Simulation summary

Rh$_2$NbAl (space group P4/mmm, #123) by r²SCAN -> calculated VBM–CBM gap 0.00 eV